{"compound": "barium strontium iridium oxide BaSr2IrO6", "space_group": "P21/c", "method": "r2SCAN", "average iridium spin moment with its induced spin polarisation included [Bohr magnetons]": 3}
{"compound": "calcium rhodium iridium oxide CaRhIrO6", "space_group": "P-31c", "method": "r2SCAN", "average rhodium spin moment with its induced spin polarisation included [Bohr magnetons]": 1.12, "average iridium spin moment with its induced spin polarisation included [Bohr magnetons]": 2.2}
{"compound": "Sr2Cu(BO3)2", "space_group": "C2/m", "method": "r2SCAN+U", "average copper spin moment with its induced spin polarisation included [Bohr magnetons]": 1}
{"compound": "europium titanium fluoride EuTiF6", "space_group": "Fm-3m", "method": "r2SCAN+U", "average europium spin moment with its induced spin polarisation included [Bohr magnetons]": 6.99}
{"compound": "magnesium cobalt bromide MgCoBr4", "space_group": "C2/m", "method": "r2SCAN+U+rVV10", "average cobalt spin moment with its induced spin polarisation included [Bohr magnetons]": 3}
{"compound": "CsFeP2O7", "space_group": "P21/c", "method": "r2SCAN+U", "average iron spin moment with its induced spin polarisation included [Bohr magnetons]": 5}
{"compound": "intermetallic YTiZn2", "space_group": "P4/mmm", "method": "r2SCAN", "average titanium spin moment with its induced spin polarisation included [Bohr magnetons]": 1.07}
{"compound": "CsMnF4·2H2O", "space_group": "C2/c", "method": "r2SCAN+U", "average manganese spin moment with its induced spin polarisation included [Bohr magnetons]": 4}
{"compound": "thallium cadmium manganese fluoride Tl2CdMnF6", "space_group": "Fm-3m", "method": "r2SCAN+U", "average manganese spin moment with its induced spin polarisation included [Bohr magnetons]": 5}
{"compound": "Ba2Co2P2N", "space_group": "C2/m", "method": "r2SCAN", "remark": "With all its spins parallel, the crystal lies 37 meV per spin above this order in r2SCAN, which is far less than in the model. So its spins don't follow the model, and none of these values can be relied on", "average cobalt spin moment with its induced spin polarisation included [Bohr magnetons]": 1.19}
{"compound": "zinc-blende manganese monoselenide", "space_group": "F-43m", "method": "r2SCAN", "average manganese spin moment with its induced spin polarisation included [Bohr magnetons]": 4.81}
{"compound": "barium lanthanum manganese oxide BaLaMn2O5", "space_group": "P4/mmm", "method": "r2SCAN", "average manganese spin moment with its induced spin polarisation included [Bohr magnetons]": 4.34}